First-principles data

r2SCAN meta-GGA run on LaPS in Pnma, self-trapped hole (remark: no self-trapped carrier was found) finished: trapping energy = 0.00 eV